DFT results

| Formula | Space group | Functional | Bulk modulus [GPa] | lab value |
|---|---|---|---|---|
| SnSi3C4 | Cm | PET-MAD-S 1.6 (machine-learned potential) | 159 | - |
| K4SeS4 | No. 215 | MACE-MPA-0 (machine-learned potential) | 17 | - |
| Ga2CO | No. 156 | GGA-PBE | 128 | - |
| ordered Si0.125Ge0.875 | No. 215 | GGA-PBEsol | 72 | - |
| Sn3SiGe2O12 | No. 3 | MACE-MPA-0 (machine-learned potential) | 23 | - |
| NaBiF4 | No. 166 | PBEsol+D3(BJ) | 52 | - |
| ordered In0.5Al0.25Ga0.25Sn2P | No. 187 | GGA-PBEsol | 55 | - |
| ordered Al0.125Ga0.875P0.25As0.75 | No. 8 | GFN1-xTB (tight binding) | 59 | - |
| GaAl5AsP5 | No. 25 | PET-OMAD-S (machine-learned potential) | 79 | - |
| PtNi2Cu2Al5 | P3m1 | DFT-LDA | 145 | - |
| zinc-blende GaAs | - | CHGNet 0.3.0 (machine-learned potential) | 14 | bulk modulus = 75.5 GPa |
| CuAu-ordered GaAs0.5P0.5 | No. 115 | PBE+D3(BJ) | 77 | - |
| PbCdSnTeSe2 | Cm | PET-OMat-S (machine-learned potential) | 18 | - |
| LuNbS6 | No. 6 | SevenNet-l3i5+D3(BJ) (machine-learned potential) | 39 | - |
| ordered GaSe0.5S0.5 | No. 187 | PBEsol+D3(BJ) | 40 | - |
| TaNb4VN6 | No. 174 | MACE-MPA-0 (machine-learned potential) | 266 | - |
| HfSnSi2O8 | No. 119 | MACE-MPA-0 (machine-learned potential) | 205 | - |
| Ni6Cd2HgPb3 | No. 187 | PET-OMat-S (machine-learned potential) | 94 | - |
| ordered Ga0.25Al0.75As0.5Sb0.5 | No. 6 | PBE+D3 | 58 | - |
| ordered Mg0.5Hg0.5Se0.75S0.25 | No. 42 | PET-OMat-S+D3(BJ) (machine-learned potential) | 50 | - |
| PdNi | No. 12 | MACE-MPA-0 (machine-learned potential) | 168 | - |
| ordered Cd1.5Hg1.5Zn2BeS6 | No. 8 | PET-OMat-S+D3(BJ) (machine-learned potential) | 66 | - |
| ordered ZnSe0.5S0.25Te0.25 | No. 6 | r2SCAN+D3(BJ) | 66 | - |
| ScCuTe2 | No. 156 | GGA-PBE | 55 | - |